{"formula": "the reaction Ru(Me-amd)(CO)* → Ru(CO)* + Me-amd* on Ru(0001) precovered with 9.8 O per nm²", "case": "1.02 nm² cell, Me-amd: N,N'-dimethylacetamidinate", "xc": "optB88-vdW//rev-vdW-DF2", "remark": "the same calculation in rev-vdW-DF2 missed its lab check on clean surfaces' barriers; DFT didn't follow the whole path", "energy barrier for the surface reaction from the adsorbed initial state [eV]": 1.16, "reverse activation barrier from the separately adsorbed products [eV]": 1.00}